## Mo(C$_6$H$_6$)$_2$ precursor or reactant on a dried a-SiO$_2$ film surface with strained, exposed Si and 1.4 free OH/nm², intact molecule, surface coverage 0.69 nm^-2
ωB97M-V//r2SCAN+rVV10 results
remark: the same calculation in r2SCAN+rVV10 missed its lab check; one small patch, and a learned potential made the glass; the surface is metastable, as it has a lower form
adsorption energy (negative if bound): -0.99 eV

## NH3 adsorbed on Rh(111) precovered with 1.9 (Cp) per nm², 1.57 nm² cell
rev-vdW-DF2 results
remark: this method missed its lab check on clean surfaces
adsorption energy (negative if bound): -0.89 eV

## SiMe3F adsorbed on β-Si3N4(0001) with 6.0 NH2 and 6.0 NH per nm², intact molecule, surface coverage 0.67 nm^-2
RPBE-D3//r2SCAN+rVV10 results
remark: not checked against measurements
adsorption energy (negative if bound): -0.47 eV

## cyclo-C(CH$_2$CH$_3$)CH$_2$CH$_2$CH$_2$CH_ads at the Co(0001) surface
r2SCAN+rVV10//rev-vdW-DF2 results
remark: the same calculation in rev-vdW-DF2 missed its lab check
adsorption energy (negative if bound): -1.32 eV
formation energy (against CH4(g) and H2(g)): 5.34 eV